Simulation summary

HSE06 hybrid DFT gives triclinic Cu$_{3}$AgHg$_{2}$Si$_{2}$S$_{8}$ in P1 an alloy formation enthalpy from the Pmn21 parent compounds Cu$_{2}$HgSiS$_{4}$ and Ag$_{2}$HgSiS$_{4}$ of 6.422 meV atom⁻¹.